First-principles data

## clean, dimerized Si0.5Ge0.5(100) with p(2x2) dimer buckling, surface Si atom (bonded to Si and Ge, and to 2 O of the adsorbate; 0.8 Å below the adsorbate-free surface's top heavy atom) beside reacted O2 (split into O (on Si) and O (on Ge and Si)), coverage 0.82 per nm²
r2SCAN+rVV10 results
remark: one random arrangement of the alloy; other products may be lower
Si-Si bond distance: 2.34 Å
Si-Ge bond distance: 2.49 Å
shortest Si–O bond length to the adsorbate: 1.68 Å
max. Si-O bond length (substrate-adsorbate): 1.80 Å